Computed values

compound  symmetry  case  functional  remark  top zone-centre optical mode [cm⁻¹]
TeSe2  C2/m  +2% uniaxial strain along [001]  r²SCAN+D3(BJ)  without LO-TO splitting  217
Si3Ni2  I4/mmm  -  PET-OMat-S (machine-learned potential)  without LO-TO splitting  468
SnAg7  Fm-3m  +1.5% biaxial strain in the (111) plane, other dimensions held  HSE  without LO-TO splitting  149
Ca4Sn2SeO7  Pm  -  GGA-PBEsol  without LO-TO splitting  585
AgCo3NbTa  R3m  -  vdW-DF2  without LO-TO splitting  331
CaKI2Br  P1  +1% biaxial strain in the (001) plane  r²SCAN  without LO-TO splitting  195
In2Lu2S  R-3m  on the lattice of Sc2In2S  SevenNet-l3i5 (machine-learned potential)  without LO-TO splitting  300
InNiAu  F-43m  on the lattice of AuAgIn  GGA-PBEsol  without LO-TO splitting  127